DFT results

- bixbyite indium oxide, indium monovacancy (V_In), charge +1, spin 1, on the In site with 6 O at a mean 2.19 Å, about C1 symmetry, nucleus: In with 5 O at 2.10 to 2.19 Å, 4.58 Å from the atom with the most spin, mean of 2 alike: PBEsol on HSE06 geometries (remark: a lower, rearranged state exists; the state is in doubt) ¹¹⁵In nuclear quadrupole coupling constant 276 MHz, atomic spin population (Voronoi partitioning) 0.000 electrons
- InGaZnO4 in P2/m, Mn on Ga's site, Ga and Zn ordered in rows, charge +1, spin 3/2, about Cs symmetry, nucleus: In with 6 O at 2.13 to 2.26 Å, 3.62 Å from the atom with the most spin, mean of 2 alike: r2SCAN on HSE06 geometries (remark: the sign means little, as η is near 1) ¹¹⁵In nuclear quadrupole coupling constant -155 MHz